Relaxed structures from a DFT study of an ordered monolayer of the thiol C12H26S (R-SH → RS* + H*, R = dodecyl, H* on a surface anion) on bare hexagonal La2O3(0001)

They can include metastable forms, forms that only their symmetry keeps from distorting, and reference structures, such as a clean host or a free molecule. Many lattices were held, and may come from another functional. Learned potentials proposed many of the starting structures, and made any amorphous part.

A slab (24 C, 52 H, 12 La, 18 O and 2 S atoms), relaxed in rev-vdW-DF2 with the first 15 atoms held:
108
Lattice="-5.893 -3.4023 0 0 -6.8046 0 0 0 48" pbc="T T F"
O -1.966 -5.671 1
O -3.93 -2.269 1
O -0.001 -2.269 1
La -3.93 -4.537 1.603
La -0.001 -4.537 1.603
La -1.965 -1.135 1.603
O -3.931 -6.804 3.106
O -0.002 -6.804 3.106
O -1.966 -3.402 3.106
La -1.969 -5.674 4.585
La -3.933 -2.271 4.585
La -0.005 -2.271 4.585
O -3.933 -4.539 5.241
O -0.004 -4.539 5.241
O -1.968 -1.137 5.241
O -4.005 -9.109 7.041
O -5.812 -5.717 7.058
O -1.974 -5.618 7.077
La -1.974 -7.922 7.685
La -3.931 -4.514 7.717
La -0.016 -4.54 7.75
O -1.877 -3.111 8.942
O -3.674 -7.188 9.414
O -0.258 -0.332 9.364
H -2.234 -3.708 9.654
O -3.565 -4.544 10.332
O -0.287 -4.603 10.473
La -5.669 -5.754 10.677
La -4.17 -9.125 10.84
La -1.945 -6.098 10.923
O -1.927 -1.901 11.63
H -1.888 -1.605 12.564
S -4 -6.812 12.848
S -5.747 -3.443 13.062
H -0.704 -4.368 14.095
H -0.689 -2.595 14.161
C -4.663 -6.909 14.528
C -0.287 -3.504 14.643
C -5.83 -3.51 14.905
H -4.25 -7.821 14.987
H -1.907 -7.777 15.034
H -4.24 -6.058 15.086
H -1.891 -6.027 15.063
H -5.285 -4.409 15.228
H -5.27 -9.45 15.291
C -1.363 -6.913 15.453
H -2.661 -4.376 15.965
H -2.623 -2.62 16.003
C -0.663 -3.542 16.122
C -2.154 -3.518 16.443
H -0.21 -4.44 16.581
H -0.174 -2.69 16.632
C -1.448 -6.944 16.991
H -3.439 -7.784 17.089
H -3.404 -6.032 17.12
H -0.895 -6.087 17.414
H -0.93 -1.035 17.377
C -2.89 -6.926 17.513
H -4.381 -4.387 17.936
C -2.387 -3.544 17.953
H -4.35 -2.632 17.961
H -1.895 -4.438 18.378
C -3.851 -3.524 18.381
H -1.862 -2.685 18.412
H -5.04 -7.794 19.036
C -3.045 -6.948 19.037
H -5.012 -6.041 19.057
H -2.544 -7.84 19.453
C -4.513 -6.93 19.482
H -2.515 -6.086 19.481
H -0.091 -6.045 19.945
C -4.018 -3.543 19.9
H -0.112 -0.994 19.928
H -3.51 -4.432 20.313
H -3.487 -2.678 20.337
C -5.473 -3.53 20.361
C -4.714 -6.945 21
H -0.812 -4.398 20.986
H -0.793 -2.644 21.001
H -4.214 -7.832 21.428
H -4.194 -6.079 21.447
C -0.293 -3.53 21.431
H -1.703 -6.048 21.932
C -5.628 -3.542 21.882
H -1.72 -0.997 21.917
H -5.097 -9.479 22.312
C -1.189 -6.934 22.348
H -5.114 -4.427 22.296
H -2.479 -4.4 22.955
C -0.49 -3.541 22.95
H -2.464 -2.648 22.966
H -5.879 -7.828 23.377
H -5.862 -6.075 23.392
C -1.957 -3.531 23.393
H -3.345 -7.813 23.918
C -1.347 -6.945 23.868
H -3.332 -6.049 23.935
C -2.807 -6.939 24.312
H -0.822 -6.076 24.297
H -0.833 -1.023 24.283
C -2.145 -3.539 24.915
H -4.151 -4.415 24.979
H -4.142 -2.643 24.997
H -1.638 -4.424 25.34
H -2.907 -6.948 25.41
C -3.61 -3.536 25.36
H -1.63 -2.665 25.352
H -3.693 -3.546 26.459

A slab (24 C, 52 H, 12 La, 18 O and 2 S atoms), relaxed in rev-vdW-DF2 with the first 15 atoms held:
108
Lattice="-5.893 -3.4023 0 0 -6.8046 0 0 0 48" pbc="T T F"
O -1.966 -5.671 1
O -3.93 -2.269 1
O -0.001 -2.269 1
La -3.93 -4.537 1.603
La -0.001 -4.537 1.603
La -1.965 -1.135 1.603
O -3.931 -6.804 3.106
O -0.002 -6.804 3.106
O -1.966 -3.402 3.106
La -1.969 -5.674 4.585
La -3.933 -2.271 4.585
La -0.005 -2.271 4.585
O -3.933 -4.539 5.241
O -0.004 -4.539 5.241
O -1.968 -1.137 5.241
O -4.002 -9.092 7.076
O -2.017 -5.72 7.066
O -5.817 -5.622 7.088
La -0.093 -4.493 7.687
La -1.976 -1.23 7.693
La -3.822 -4.479 7.808
O -1.872 -3.347 8.864
O -4.877 -7.66 9.879
O -1.223 -7.145 9.865
O -4.43 -4.838 10.266
La -0.681 -2.681 10.769
La -5.146 -9.595 11.162
La -2.994 -6.449 11.232
O -2.899 -2.158 11.669
O -1.376 -4.802 11.787
H -2.745 -2.077 12.64
H -1.044 -4.659 12.708
S -0.844 -0.831 13.2
S -4.887 -7.306 13.404
H -4 -2.957 14.312
H -4.056 -4.734 14.418
C -0.069 -0.35 14.776
C -4.437 -3.803 14.875
H -0.425 -6.14 15.019
C -4.815 -7.12 15.234
H -2.817 -6.327 15.34
H -2.896 -8.071 15.409
H -5.323 -6.182 15.501
H -0.499 -1.022 15.535
H -5.414 -7.935 15.67
C -3.391 -7.159 15.782
H -2.032 -2.917 16.199
H -2.102 -4.672 16.269
C -4.049 -3.718 16.353
C -2.559 -3.758 16.687
H -4.487 -2.797 16.78
H -4.553 -4.543 16.89
C -3.302 -7.106 17.315
H -1.291 -6.314 17.379
H -1.371 -1.26 17.439
H -3.797 -6.195 17.692
H -3.871 -7.946 17.753
C -1.857 -7.151 17.823
H -0.391 -4.653 18.241
C -2.341 -3.713 18.202
H -0.334 -2.899 18.2
C -0.881 -3.749 18.647
H -2.824 -2.807 18.609
H -2.882 -4.558 18.667
H -5.582 -9.695 19.327
C -1.692 -7.115 19.344
H -5.63 -4.643 19.358
H -2.231 -7.966 19.798
H -2.18 -6.213 19.753
C -0.223 -0.343 19.78
H -4.661 -8.044 20.232
H -4.621 -6.291 20.205
C -0.724 -3.721 20.169
C -5.165 -7.149 20.64
H -1.268 -4.576 20.61
H -1.225 -2.823 20.572
H -3.951 -4.64 21.301
H -3.916 -2.886 21.279
C -0.02 -0.322 21.297
H -0.513 -6.233 21.72
C -4.443 -3.748 21.727
H -0.549 -1.181 21.748
H -3.051 -8.04 22.215
C -5.013 -7.13 22.162
H -3.021 -6.287 22.197
H -5.551 -7.991 22.597
C -3.559 -7.15 22.629
H -5.519 -6.239 22.571
C -4.245 -3.732 23.247
H -2.253 -2.882 23.247
H -2.276 -4.634 23.26
H -4.77 -4.597 23.692
C -2.777 -3.748 23.688
H -4.745 -2.844 23.671
C -3.398 -7.137 24.149
H -1.396 -6.277 24.197
H -1.415 -1.236 24.213
H -3.926 -8.003 24.582
C -1.937 -7.149 24.591
H -3.906 -6.251 24.564
C -2.587 -3.74 25.21
H -0.592 -4.642 25.283
H -0.578 -2.869 25.272
H -3.104 -4.612 25.647
H -3.09 -2.853 25.635
H -1.836 -7.141 25.689
C -1.121 -3.749 25.651
H -1.036 -3.742 26.749

A slab (24 C, 52 H, 12 La, 18 O and 2 S atoms), relaxed in rev-vdW-DF2 with the first 15 atoms held:
108
Lattice="-5.893 -3.4023 0 0 -6.8046 0 0 0 48" pbc="T T F"
O -1.966 -5.671 1
O -3.93 -2.269 1
O -0.001 -2.269 1
La -3.93 -4.537 1.603
La -0.001 -4.537 1.603
La -1.965 -1.135 1.603
O -3.931 -6.804 3.106
O -0.002 -6.804 3.106
O -1.966 -3.402 3.106
La -1.969 -5.674 4.585
La -3.933 -2.271 4.585
La -0.005 -2.271 4.585
O -3.933 -4.539 5.241
O -0.004 -4.539 5.241
O -1.968 -1.137 5.241
O -4.012 -9.045 7.083
O -1.954 -5.761 7.098
O -5.83 -5.621 7.093
La -3.826 -4.488 7.732
La -0.096 -4.466 7.736
La -1.993 -1.258 7.729
O -1.965 -3.408 8.677
O -5.665 -8.027 10.198
O -2.127 -7.694 10.181
O -4.198 -4.612 10.17
La -1.976 -3.408 10.941
La -0.144 -6.804 11.186
La -3.994 -6.697 11.43
O -1.894 -5.491 12.198
O -0.267 -2.248 12.237
S -3.981 -2.423 12.918
H -2.317 -5.456 13.119
H -0.078 -2.307 13.211
S -3.989 -5.821 14.34
C -3.899 -2.486 14.743
H -1.965 -3.408 14.759
H -1.925 -1.64 14.827
H -4.438 -3.402 15.033
H -4.43 -8.394 15.095
C -2.455 -2.528 15.214
H -1.365 -6.804 15.761
H -1.449 -5.048 15.833
C -3.377 -6.023 16.054
C -1.863 -5.967 16.28
H -3.777 -6.964 16.465
H -3.853 -5.216 16.636
C -2.327 -2.597 16.737
H -0.331 -3.424 16.754
H -0.377 -1.676 16.801
H -2.827 -3.508 17.109
C -0.874 -2.575 17.207
H -2.875 -1.756 17.197
H -5.484 -8.478 17.727
H -5.436 -3.428 17.686
C -1.55 -6.009 17.782
H -2.01 -6.912 18.221
C -0.065 -5.977 18.154
H -2.062 -5.162 18.275
C -0.721 -2.608 18.729
H -4.617 -6.838 18.751
H -4.662 -5.086 18.788
H -1.22 -3.508 19.132
C -5.159 -5.984 19.195
H -1.265 -1.756 19.174
C -5.737 -9.408 19.671
H -3.773 -8.492 19.692
H -3.738 -3.441 19.659
H -0.336 -6.902 20.091
H -0.373 -5.15 20.129
C -4.27 -2.582 20.108
H -2.986 -6.847 20.684
C -4.98 -6.009 20.712
H -3.02 -5.095 20.714
H -5.475 -6.904 21.131
C -3.512 -5.988 21.138
H -5.509 -5.15 21.163
C -4.091 -2.606 21.63
H -2.096 -3.447 21.652
H -2.128 -1.694 21.681
H -4.594 -3.499 22.042
H -4.626 -8.551 22.072
C -2.631 -2.587 22.093
H -1.312 -6.85 22.611
H -1.344 -5.097 22.64
C -3.307 -6.01 22.651
H -3.798 -6.903 23.077
C -1.836 -5.99 23.066
H -3.83 -5.149 23.106
C -2.464 -2.609 23.617
H -0.471 -3.453 23.652
H -0.5 -1.702 23.673
H -2.969 -3.501 24.028
C -1.006 -2.591 24.087
H -3 -1.748 24.056
H -5.541 -8.503 24.593
C -1.628 -6.011 24.58
H -5.514 -3.462 24.564
H -2.122 -6.902 25.003
C -0.155 -5.997 24.98
H -2.148 -5.15 25.031
C -0.842 -2.607 25.612
H -4.724 -6.871 25.704
H -4.748 -5.098 25.73
H -1.349 -3.497 26.024
H -1.371 -1.739 26.045
C -5.278 -5.997 26.08
H -0.022 -6.013 26.074
H -5.213 -6.012 27.18

A slab (24 C, 52 H, 12 La, 18 O and 2 S atoms), relaxed in rev-vdW-DF2 with the first 15 atoms held:
108
Lattice="-5.893 -3.4023 0 0 -6.8046 0 0 0 48" pbc="T T F"
O -1.966 -5.671 1
O -3.93 -2.269 1
O -0.001 -2.269 1
La -3.93 -4.537 1.603
La -0.001 -4.537 1.603
La -1.965 -1.135 1.603
O -3.931 -6.804 3.106
O -0.002 -6.804 3.106
O -1.966 -3.402 3.106
La -1.969 -5.674 4.585
La -3.933 -2.271 4.585
La -0.005 -2.271 4.585
O -3.933 -4.539 5.241
O -0.004 -4.539 5.241
O -1.968 -1.137 5.241
O -1.967 -5.543 7.094
O -3.945 -2.339 7.08
O -0.002 -2.319 7.078
La -5.825 -7.966 7.738
La -1.971 -7.839 7.691
La -3.996 -4.589 7.757
O -3.774 -7.006 9.212
O -0.222 -0.187 9.347
O -2.007 -2.457 9.583
H -1.767 -3.4 9.798
O -3.656 -4.488 10.238
O -0.43 -4.408 10.209
La -4.185 -9.02 10.7
La -5.688 -5.607 10.811
La -2.036 -5.912 10.904
O -3.97 -6.917 12.128
S -2.05 -3.121 12.597
S -5.888 -10.122 12.959
H -4.025 -7.098 13.085
H -5.661 -5.499 13.983
H -4.119 -4.609 13.962
C -5.196 -4.517 14.177
C -2.318 -2.668 14.339
H -3.403 -2.566 14.506
H -1.873 -1.673 14.508
H -2.159 -4.702 15.038
H -0.644 -3.832 15.048
C -1.721 -3.713 15.273
C -5.423 -4.116 15.638
H -4.978 -3.122 15.826
H -0.613 -0.597 15.829
H -5.268 -6.141 16.391
H -3.75 -5.264 16.394
C -4.827 -5.152 16.601
C -1.916 -3.392 16.75
H -2.992 -3.284 16.971
H -1.471 -2.41 16.983
H -1.758 -5.444 17.418
H -0.233 -4.571 17.425
C -1.311 -4.46 17.658
C -5.022 -4.823 18.085
H -4.577 -3.834 18.311
H -0.209 -1.308 18.304
H -4.863 -6.865 18.782
H -3.344 -5.994 18.789
C -4.419 -5.882 19.013
C -1.485 -4.166 19.144
H -2.559 -4.057 19.375
H -1.038 -3.186 19.381
H -5.691 -8.751 19.806
H -1.325 -6.222 19.801
C -0.875 -5.238 20.043
C -4.596 -5.585 20.504
H -5.674 -5.476 20.736
H -4.149 -4.6 20.743
H -4.432 -7.637 21.173
H -2.913 -6.765 21.181
C -3.986 -6.656 21.412
C -1.046 -4.949 21.532
H -2.119 -4.841 21.764
H -0.6 -3.969 21.77
H -5.25 -9.532 22.196
H -0.882 -7.005 22.191
C -0.434 -6.021 22.431
C -4.158 -6.37 22.905
H -5.235 -6.263 23.14
H -3.711 -5.386 23.148
H -3.992 -8.424 23.567
H -2.473 -7.552 23.573
C -3.546 -7.444 23.807
C -0.607 -5.73 23.92
H -1.68 -5.621 24.15
H -0.162 -4.748 24.155
H -4.811 -3.504 24.596
H -0.442 -0.978 24.592
C -5.889 -10.199 24.828
C -3.715 -7.159 25.3
H -4.791 -7.052 25.538
H -3.269 -6.174 25.542
H -3.546 -2.406 25.957
H -2.028 -1.534 25.959
C -3.099 -8.233 26.199
C -0.174 -6.494 26.315
H -5.625 -8.912 26.539
H -1.248 -6.385 26.536
H -0.017 -1.741 27.049
H -4.372 -4.258 27.05
C -5.456 -4.154 27.229
C -3.267 -7.943 27.691
H -4.332 -7.867 27.966
H -2.792 -6.988 27.97
H -5.598 -3.907 28.293
H -2.817 -1.93 28.311

A slab (12 La and 18 O atoms), relaxed in rev-vdW-DF2 with the first 15 atoms held:
30
Lattice="-5.893 -3.4023 0 0 -6.8046 0 0 0 48" pbc="T T F"
O -1.966 -5.671 1
O -3.93 -2.269 1
O -0.001 -2.269 1
La -3.93 -4.537 1.603
La -0.001 -4.537 1.603
La -1.965 -1.135 1.603
O -3.931 -6.804 3.106
O -0.002 -6.804 3.106
O -1.966 -3.402 3.106
La -1.969 -5.674 4.585
La -3.933 -2.271 4.585
La -0.005 -2.271 4.585
O -3.933 -4.539 5.241
O -0.004 -4.539 5.241
O -1.968 -1.137 5.241
O -1.981 -5.58 7.076
O -3.847 -2.309 7.074
O -0.081 -2.328 7.076
La -5.809 -8.027 7.712
La -1.941 -7.824 7.712
La -4.051 -4.575 7.713
O -3.934 -6.811 9.023
O -0.005 -6.806 8.978
O -0.374 -4.376 10.323
O -3.605 -4.306 10.318
O -1.927 -1.543 10.316
La -4.107 -8.818 10.681
La -2.108 -5.957 10.68
La -5.585 -5.658 10.683
O -3.932 -6.812 11.913

A slab (24 C, 52 H, 16 La, 24 O and 2 S atoms), relaxed in rev-vdW-DF2 with the first 20 atoms held:
118
Lattice="3.9286 6.8046 0 -3.9286 6.8046 0 0 0 48" pbc="T T F"
O -0.001 4.536 1
O -1.966 7.938 1
O 1.963 7.938 1
O -0.001 11.341 1
La -0.001 2.267 1.603
La -1.965 5.67 1.603
La 1.963 5.67 1.603
La -0.001 9.072 1.603
O 1.962 3.402 3.106
O -0.002 6.805 3.106
O 3.926 6.805 3.106
O 1.962 10.207 3.106
La -0.005 4.533 4.585
La -1.969 7.936 4.585
La 1.96 7.936 4.585
La -0.005 11.338 4.585
O -0.004 2.265 5.241
O -1.969 5.668 5.241
O 1.96 5.668 5.241
O -0.004 9.07 5.241
O -0.002 4.509 6.954
O -0.002 11.313 6.955
O -1.969 7.978 7.278
O 1.96 7.978 7.279
La -1.967 5.61 7.725
La 1.962 5.61 7.725
La -0.007 2.36 7.754
La -0.006 9.164 7.754
O -1.982 3.784 9.277
O 1.946 3.784 9.277
O 0.027 6.276 9.388
O 0.029 13.08 9.389
O -0.043 2.071 10.244
O -0.042 8.877 10.242
La -1.999 7.771 10.588
La 1.929 7.772 10.589
La 0.028 4.351 10.767
La 0.028 11.156 10.768
O -1.926 5.761 11.82
O 2.001 5.76 11.82
H -1.941 5.287 12.681
H 1.986 5.281 12.679
S -1.925 9.684 12.845
S 2.003 9.685 12.846
H 0.234 0.571 13.73
H 0.231 7.379 13.732
H -2.033 7.115 14.298
H 1.893 7.115 14.296
C 1.224 2.36 14.423
C 1.225 9.165 14.425
H 0.282 2.92 14.529
C -2.966 7.666 14.514
C 0.961 7.667 14.515
H 0.284 9.727 14.533
H -2.024 9.475 15.235
H 1.907 9.474 15.236
H -0.527 5.406 15.313
H -0.524 12.209 15.312
H -2.777 5.221 15.838
H 1.15 5.221 15.836
C -3.493 7.265 15.893
C 0.436 7.265 15.894
H -0.507 1 16.103
C 0.211 5.762 16.061
H -0.506 7.806 16.107
C 0.212 12.566 16.061
H -2.776 7.606 16.665
H 1.155 7.605 16.666
H -1.218 3.529 16.965
H -1.216 10.333 16.964
H 0.462 3.361 17.479
C -0.263 5.402 17.47
H 0.463 10.167 17.482
C -0.265 12.207 17.469
C -0.476 3.907 17.696
H -1.203 5.945 17.69
H 2.723 5.945 17.687
C -0.476 10.712 17.696
H 0.476 5.779 18.205
H 0.472 12.586 18.205
H -1.943 8.525 18.603
H 1.985 8.525 18.602
H -0.268 1.515 19.117
C -0.948 3.572 19.111
H -0.268 8.322 19.12
C -0.951 10.378 19.11
C -1.195 2.08 19.336
H -1.875 4.136 19.332
H 2.05 4.136 19.329
C -1.195 8.886 19.337
H -0.196 3.932 19.84
H -0.201 10.741 19.841
H -2.683 6.71 20.246
H 1.248 6.707 20.24
C -1.676 8.557 20.75
C 2.254 8.554 20.749
H -1.008 6.495 20.758
H 2.922 6.493 20.753
H 1.327 2.319 20.963
C -1.93 7.067 20.977
C 2 7.063 20.973
H 1.328 9.12 20.963
H -0.927 2.108 21.484
H -0.928 8.916 21.485
H 0.492 4.878 21.879
H 0.49 11.69 21.892
H 2.158 4.647 22.449
C -2.411 6.742 22.392
C 1.519 6.734 22.387
H -1.773 4.654 22.461
C 1.245 5.245 22.597
C -2.685 5.254 22.607
H -3.325 7.325 22.604
H 0.604 7.316 22.6
H -1.656 7.091 23.122
H 2.273 7.081 23.118
H 0.868 5.039 23.611
H 0.867 11.857 23.623

A slab (24 C, 52 H, 16 La, 24 O and 2 S atoms), relaxed in rev-vdW-DF2 with the first 20 atoms held:
118
Lattice="-7.8573 0 0 0 -6.8046 0 0 0 48" pbc="T T F"
O -5.894 -5.671 1
O -1.966 -5.671 1
O -3.93 -2.268 1
O -0.001 -2.268 1
La -3.93 -4.537 1.603
La -0.001 -4.537 1.603
La -5.894 -1.135 1.603
La -1.965 -1.135 1.603
O -5.895 -3.402 3.106
O -1.966 -3.402 3.106
O -3.931 0 3.106
O -0.002 0 3.106
La -5.898 -5.674 4.585
La -1.969 -5.674 4.585
La -3.933 -2.271 4.585
La -0.005 -2.271 4.585
O -3.933 -4.539 5.241
O -0.004 -4.539 5.241
O -5.897 -1.137 5.241
O -1.969 -1.137 5.241
O -3.931 -2.295 6.957
O -0.002 -2.296 6.957
O -5.896 -5.63 7.273
O -1.968 -5.63 7.272
La -5.895 -1.193 7.723
La -1.967 -1.193 7.723
La -3.934 -4.446 7.753
La -0.005 -4.446 7.753
O -5.911 -3.021 9.275
O -1.983 -3.021 9.275
O -7.824 -0.525 9.386
O -3.895 -0.526 9.385
O -3.972 -4.731 10.247
O -0.043 -4.731 10.246
La -5.93 -5.833 10.593
La -2.001 -5.833 10.592
La -7.827 -2.449 10.764
La -3.898 -2.449 10.764
O -5.85 -1.045 11.815
O -1.921 -1.043 11.817
H -5.872 -1.526 12.674
H -1.943 -1.527 12.673
S -5.862 -3.916 12.854
S -1.93 -3.914 12.852
H -7.611 -6.251 13.719
H -3.685 -6.244 13.719
H -5.945 -6.503 14.277
H -2.019 -6.496 14.277
C -6.635 -4.461 14.426
C -2.707 -4.454 14.424
C -6.882 -5.963 14.502
C -2.956 -5.955 14.502
H -7.583 -3.912 14.537
H -3.654 -3.903 14.532
H -5.959 -4.152 15.242
H -2.031 -4.143 15.24
H -0.466 -1.455 15.286
H -4.396 -1.446 15.287
H -6.639 -1.607 15.795
H -2.712 -1.597 15.797
C -7.398 -6.385 15.879
C -3.472 -6.376 15.88
C -7.588 -1.09 16.033
C -3.662 -1.08 16.034
H -4.425 -5.858 16.096
H -0.494 -5.868 16.096
H -6.686 -6.036 16.653
H -2.759 -6.026 16.653
H -5.004 -3.369 16.924
H -1.074 -3.379 16.923
H -7.247 -3.491 17.436
H -3.32 -3.48 17.436
C -4.117 -1.467 17.442
C -0.187 -1.476 17.441
C -4.276 -2.97 17.657
C -0.346 -2.98 17.656
H -5.073 -0.958 17.671
H -1.143 -0.968 17.669
H -7.315 -1.081 18.176
H -3.387 -1.071 18.177
H -5.652 -5.222 18.553
H -1.724 -5.23 18.556
H -3.967 -5.358 19.059
H -0.038 -5.367 19.06
C -4.734 -3.332 19.069
C -0.805 -3.341 19.069
C -4.915 -4.834 19.285
C -0.986 -4.842 19.287
H -5.685 -2.811 19.292
H -1.755 -2.819 19.291
H -0.071 -2.95 19.802
H -4.001 -2.942 19.803
H -6.327 -0.26 20.174
H -2.397 -0.266 20.179
C -5.373 -5.196 20.698
C -1.443 -5.202 20.701
H -4.644 -0.432 20.674
H -0.715 -0.438 20.681
C -5.581 -6.696 20.906
C -1.652 -6.701 20.912
H -6.313 -4.66 20.927
H -2.382 -4.664 20.93
H -4.63 -4.824 21.432
H -0.699 -4.828 21.433
H -7.015 -2.13 21.781
H -3.086 -2.133 21.789
H -5.344 -2.322 22.346
C -6.044 -0.254 22.318
C -2.116 -0.256 22.324
H -1.415 -2.324 22.354
H -6.974 -6.506 22.545
H -3.046 -6.508 22.549
C -6.274 -1.753 22.505
C -2.345 -1.755 22.513
H -5.295 -6.702 23.05
H -1.368 -6.703 23.056
H -6.644 -1.988 23.516
H -2.715 -1.989 23.524

A slab (24 C, 52 H, 16 La, 24 O and 2 S atoms), relaxed in rev-vdW-DF2 with the first 20 atoms held:
118
Lattice="3.9286 6.8046 0 -3.9286 6.8046 0 0 0 48" pbc="T T F"
O -0.001 4.536 1
O -1.966 7.938 1
O 1.963 7.938 1
O -0.001 11.341 1
La -0.001 2.267 1.603
La -1.965 5.67 1.603
La 1.963 5.67 1.603
La -0.001 9.072 1.603
O 1.962 3.402 3.106
O -0.002 6.805 3.106
O 3.926 6.805 3.106
O 1.962 10.207 3.106
La -0.005 4.533 4.585
La -1.969 7.936 4.585
La 1.96 7.936 4.585
La -0.005 11.338 4.585
O -0.004 2.265 5.241
O -1.969 5.668 5.241
O 1.96 5.668 5.241
O -0.004 9.07 5.241
O 1.979 7.954 6.97
O 0.033 11.35 6.971
O -0.054 4.513 7.21
O -2.007 7.903 7.219
La 1.991 5.689 7.7
La 0.025 9.084 7.697
La -0.062 2.232 7.774
La -2.026 5.634 7.754
O 3.579 6.639 9.253
O 1.586 9.969 9.267
O -1.553 10.468 9.328
O 0.437 6.942 9.425
O 0.173 2.432 10.25
O -1.842 5.758 10.324
La 0.104 11.394 10.631
La 2.134 8.016 10.715
La 0.158 4.701 10.757
La -1.82 8.006 10.791
O 2.186 5.664 11.831
O 0.131 9.217 11.824
H 1.847 5.777 12.746
H -1.782 4.354 12.761
H 0.018 9.047 12.782
S 0.169 1.965 12.94
S -0.575 6.459 13.125
H -2.877 5.716 13.193
C -1.902 5.242 13.429
H 3.229 6.237 14.278
H 1.248 9.556 14.398
H 2.022 7.489 14.593
C 0.144 1.374 14.687
H -0.023 10.767 14.685
C -1.923 4.713 14.858
C 3.006 7.108 14.924
H -2.777 7.795 14.927
C 0.966 10.413 15.041
H -0.916 4.333 15.109
H -0.039 2.247 15.338
H -2.124 5.552 15.549
H 2.007 4.709 15.87
H -0.048 8.02 15.981
H 0.831 5.974 16.217
H -1.219 9.288 16.341
C 2.89 6.625 16.374
C 0.837 9.932 16.483
C 1.801 5.56 16.55
C -0.245 8.87 16.662
H -0.066 13.027 16.715
H 1.812 9.535 16.825
H 2.669 7.486 17.034
H 0.617 10.798 17.139
H 0.73 3.16 17.482
H -1.312 6.494 17.602
H -0.405 4.455 17.879
C 1.677 5.043 17.985
H -2.439 7.796 17.996
C -0.357 8.367 18.1
C 0.565 4.01 18.174
H 2.643 4.605 18.303
C -1.473 7.344 18.295
H 0.609 7.927 18.412
H 1.496 5.897 18.666
H -0.529 9.227 18.776
H -0.553 1.635 19.122
H -2.597 4.985 19.187
H -1.636 2.964 19.545
C 0.464 3.483 19.607
H 0.247 13.116 19.606
C -1.583 6.814 19.724
C -0.676 2.487 19.819
H 1.423 3.009 19.892
C -2.733 5.823 19.899
H -0.629 6.333 20.013
H 0.333 4.336 20.301
H -1.715 7.663 20.424
H 0.029 10.264 20.715
H 2.115 6.931 20.755
H -1.046 11.596 21.132
H 1.053 8.276 21.176
C -0.768 1.955 21.251
C -2.873 5.258 21.313
C -0.115 11.086 21.44
H 0.186 1.462 21.523
C 2.003 7.782 21.456
H -1.934 4.751 21.604
H -0.879 2.805 21.952
H -3.003 6.089 22.034
H 0.766 5.435 22.406
H -0.252 6.83 22.832
C -0.287 10.505 22.842
C 1.889 7.246 22.883
H -1.116 9.778 22.88
C 0.693 6.312 23.071
H 2.823 6.721 23.151
H 0.628 9.989 23.172
H 1.809 8.096 23.585
H -0.505 11.296 23.579
H 0.621 5.941 24.105

A slab (24 C, 52 H, 16 La, 24 O and 2 S atoms), relaxed in rev-vdW-DF2 with the first 20 atoms held:
118
Lattice="-7.8573 0 0 0 -6.8046 0 0 0 48" pbc="T T F"
O -5.894 -5.671 1
O -1.966 -5.671 1
O -3.93 -2.268 1
O -0.001 -2.268 1
La -3.93 -4.537 1.603
La -0.001 -4.537 1.603
La -5.894 -1.135 1.603
La -1.965 -1.135 1.603
O -5.895 -3.402 3.106
O -1.966 -3.402 3.106
O -3.931 0 3.106
O -0.002 0 3.106
La -5.898 -5.674 4.585
La -1.969 -5.674 4.585
La -3.933 -2.271 4.585
La -0.005 -2.271 4.585
O -3.933 -4.539 5.241
O -0.004 -4.539 5.241
O -5.897 -1.137 5.241
O -1.969 -1.137 5.241
O -1.886 -5.734 7.07
O -5.976 -5.625 7.134
O -4.015 -2.331 7.069
O -7.782 -2.222 7.135
La -0.098 -4.446 7.714
La -5.802 -1.044 7.715
La -3.871 -4.633 7.752
La -2.03 -1.23 7.753
O -2.058 -3.454 9.05
O -3.842 -0.05 9.05
O -7.674 -4.742 10.14
O -4.545 -4.246 10.077
O -6.079 -1.341 10.143
O -1.354 -0.845 10.078
La -2.111 -5.55 10.658
La -3.786 -2.15 10.662
La -5.852 -5.875 11.011
La -0.044 -2.472 11.012
O -2.101 -3.419 12.066
O -3.795 -0.016 12.067
S -5.541 -3.453 12.846
S -0.364 -0.041 12.845
H -2.424 -3.505 12.983
H -3.444 -0.1 12.974
H -0.611 -4.222 14.219
H -5.173 -0.866 14.219
C -0.094 -6.279 14.568
C -5.787 -2.893 14.575
H -6.876 -6.072 14.706
H -6.851 -2.64 14.713
H -1.974 -5.215 14.784
H -3.862 -1.919 14.794
C -0.891 -5.026 14.925
C -4.936 -1.678 14.931
H -5.555 -3.736 15.249
H -0.362 -0.303 15.246
H -4.679 -5.937 15.923
H -0.815 -2.461 15.944
C -0.61 -4.577 16.361
C -5.187 -1.191 16.359
H -7.371 -4.586 16.522
H -6.275 -1.04 16.501
C -4.46 -6.695 16.703
H -2.239 -3.175 16.718
C -1.131 -3.184 16.721
H -3.364 -0.052 16.674
H -1.025 -5.317 17.07
H -4.893 -1.978 17.081
H -4.322 -4.097 17.652
H -0.59 -0.611 17.674
C -4.871 -6.145 18.07
H -5.967 -5.983 18.075
H -7.356 -2.845 18.084
C -0.602 -2.732 18.083
H -3.077 -5.016 18.509
C -4.17 -4.844 18.456
C -0.942 -1.295 18.47
H -2.04 -1.166 18.525
H -4.676 -0.105 18.847
H -0.976 -3.42 18.866
H -0.209 -5.566 19.437
H -4.039 -2.233 19.399
H -5.751 -4.064 19.707
H -7.069 -1.044 19.74
C -4.664 -4.267 19.782
C -0.309 -0.891 19.802
C -0.591 -6.253 20.216
C -3.938 -2.99 20.202
H -1.686 -6.09 20.262
H -2.853 -3.198 20.287
H -4.554 -5.03 20.578
H -0.667 -1.575 20.596
H -3.815 -0.366 21.14
H -7.697 -3.749 21.25
H -5.528 -2.186 21.43
H -6.732 -6.044 21.516
C -4.445 -2.401 21.518
C -7.828 -5.886 21.564
C -3.707 -1.13 21.935
C -0.256 -4.45 21.999
H -1.351 -4.28 22.002
H -2.622 -1.341 22.004
H -0.347 -6.582 22.338
H -4.349 -3.159 22.32
H -3.537 -5.305 22.888
H -7.457 -1.946 23.093
H -5.274 -0.329 23.192
C -4.192 -0.546 23.263
H -6.454 -4.256 23.37
C -7.55 -4.105 23.378
C -3.437 -6.084 23.663
H -2.361 -6.287 23.79
C -0.015 -2.675 23.808
H -1.106 -2.513 23.852
H -0.094 -4.819 24.122
H -4.086 -1.311 24.055
H -3.815 -5.665 24.609
H -7.458 -2.441 24.801
